DFT results

formula & symmetry & method & remark & heat of formation [eV per atom] \\
\hline
cubic PdZr$_3$ & Pm$\bar{3}$n & HSE06 & doubtful: it includes the strain energy of another functional's geometry & -0.3 \\